| Formula | Space group | Method | Elastic shear modulus [GPa] | Young's modulus of elasticity [GPa] |
|---|---|---|---|---|
| TiMoC2 | R-3m, no. 166 | GGA-PBE | 207 | 504 |
| elpasolite Cs2NaYBr6 | - | GGA-PBE | 7.8 | 20 |
| SrAg2Si2 | I4/mmm, no. 139 | r²SCAN | 47 | 116 |
| dicalcium manganate | I4/mmm, no. 139 | r2SCAN+U | 99 | 246 |
| ScRuSi | P-62m | GGA-PBE | 95 | 237 |
| MgMo2S4 | P-1 | r²SCAN | 57 | 142 |
| LaLu3S4 | I4/mmm, no. 139 | r²SCAN | 45 | 118 |
| ScAl(BO3)2 | R-3, no. 148 | r²SCAN | 112 | 284 |
| HgPtS2 | C2/m | r2SCAN+rVV10 | 13.8 | 37.3 |
| LuPtSn | P-62m, no. 189 | r²SCAN | 61 | 158 |
| cubic rubidium tantalate | - | GGA-PBE | 124.7 | 305 |
| URu2Si2 | I4/mmm, no. 139 | r²SCAN | 92 | 234 |